* w-Al0.67Sc0.33N(0001) capacitor (Ir(111) electrodes, shorted, V = 0), 8 cation planes thick, ordered alloy with zigzag chains of the rarer cation, fcc Ir strained to fit the film, abrupt single-domain model, polarized from bottom to top, with one N moved from the film's outermost layer into the electrode at the bottom interface, one per 55 Å², neutral cell: PBEsol with a finer k-mesh on r2SCAN+rVV10 geometries (remark: not checked against measurements) energy change on moving that nitrogen atom into the electrode 2.57 eV